* interstitially incorporated H close to where an amorphous Al2O3 film meets bixbyite-phase In2O3(001), 0.9 Å into the bixbyite In2O3 from interface 1, bonded to 1 O at charge +1, bonded to 1 Al + 1 In at charge -1: HSE06 hybrid DFT (remark: one site in one model; this method missed its lab check) A_iso(1H) of the atom with the highest spin population, q = 0 1000.9 MHz
* interstitial H near the interface of amorphous La2O3 on amorphous SiO2, 4.2 Å into the amorphous SiO2 from interface 1, bonded to 1 O at charge +1, bonded to 1 Si at charge -1: HSE06 hybrid DFT (remark: one site in one model; this method missed its lab check) A_iso(1H) of the atom with the highest spin population, q = 0 1451.6 MHz